clean Cu(111) vs. methylated amorphous SiO2 as a proxy for SiOCH, with Si-CH3 and OH densities of 2.8 and 1.4 nm⁻², initial uptake of bis(cyclopentadienyl)cobalt after the inhibitor butanethiol (100 Pa; a full layer wherever it stays), precursor at 10 Pa
functional: transition-state theory on r2SCAN+rVV10 (no better than guessing on published processes)
remark: this method missed its lab check on sticking probabilities; first steps on ideal surfaces, not a film's selectivity; one patch of a glass that a learned potential made; the slab may have a lower form; this approach missed its lab check on selectivity; uptake on Cu(111) is rough
log10(R_Cu(111)/R_SiOCH) for uptake at 150 °C: -30.2
log10(R_Cu(111)/R_SiOCH) for uptake at 250 °C: -24.4